When neutral $\mathrm{B_{i}}$ in cubic Ca-Y-Ir compound CaYIr$_{4}$ (F-43m) (periodic cell with 24 atoms) is calculated with DFT-LDA, the density of states within about 0.4 eV of the Fermi energy is 0.710 states/eV per atom. We ran DFT-LDA on monoclinic Zr-Ta-Mo compound ZrTa$_{5}$Mo$_{6}$ (C2/m) and found that its density of states within about 0.4 eV of the Fermi energy is 0.913 states/eV per atom. We ran HSE06 hybrid DFT on $\mathrm{Bi_{Nb}}$ (site 5 of 5) in monoclinic CrNb$_{5}$CN$_{5}$ (Pm) (1 out of 10) (remark: not the ground state) and found that its density of states within about 0.4 eV of the Fermi energy is 0.252 states/eV per atom, its spin polarisation in the vicinity of the Fermi level is 4.61 %, its total magnetization of the cell is 6.165 μB and its largest atomic spin magnetic moment is 2.970 μB. We ran HSE06 hybrid DFT on tetragonal Zr-Nb-Mo-Ga compound Zr$_{8}$NbMoGa$_{6}$ (I-42m) and found that its density of states within about 0.4 eV of the Fermi energy is 0.740 states/eV per atom and its energy of mixing ΔE$_{mix}$ (reference states: Zr$_{4}$NbGa$_{3}$ and Zr$_{4}$MoGa$_{3}$, both in space group I4/mcm) is -4.380 meV per atom. When neutral $\mathrm{Sn_{Fe}}$ in trigonal strontium iron tin oxide Sr$_{3}$Fe$_{2}$SnO$_{9}$ (P-3) (periodic cell with 45 atoms) is calculated with r2SCAN+rVV10, the density of states within about 0.4 eV of the Fermi energy is 0.058 states/eV per atom, the spin polarisation in the vicinity of the Fermi level is 87.55 %, the total magnetization of the cell is 20 μB and the largest atomic spin magnetic moment is 3.489 μB. When neutral $\mathrm{Va_{Ca}}$ in monoclinic Ca-Au-Zn compound CaAuZn$_{3}$ (C2/c) (periodic cell with 30 atoms) is calculated with HSE12s, the density of states within about 0.4 eV of the Fermi energy is 0.355 states/eV per atom. When Sn substituting for Al (site 2 of 2) in Sr3LaTaAl3O12 (Amm2) (1 in 6) is calculated with HISS, the density of states within about 0.4 eV of the Fermi energy is 0.225 states/eV per atom. When $\mathrm{Al_{Sn}}$ (5-fold site) in orthorhombic Sr-Rh-Zn-Sn compound Sr$_{2}$Rh$_{4}$ZnSn$_{3}$ (C222) (1 out of 9) is calculated with r2SCAN meta-GGA, the density of states within about 0.4 eV of the Fermi energy is 0.425 states/eV per atom. We ran r2SCAN meta-GGA on neutral $\mathrm{Va_{Pt}}$ (site 1 of 2) in tetragonal Mo-Pt compound MoPt$_{3}$ (I4/mmm) (periodic cell with 36 atoms) and found that its density of states within about 0.4 eV of the Fermi energy is 0.753 states/eV per atom. When hexagonal Ru-Rh compound Ru$_{3}$Rh (P-6m2) is calculated with r2SCAN+rVV10, the density of states within about 0.4 eV of the Fermi energy is 0.897 states/eV per atom. When Ni substituting for Au in NbAu2 (P6/mmm) (1 in 18) is calculated with r2SCAN+rVV10, the density of states within about 0.4 eV of the Fermi energy is 0.319 states/eV per atom. We ran GGA-PBEsol on $\mathrm{Sc_{Co}}$ in tetragonal cobalt zirconium silicide Co$_{2}$ZrSi$_{2}$ (I4/mmm) (1 out of 10) and found that its density of states within about 0.4 eV of the Fermi energy is 0.567 states/eV per atom.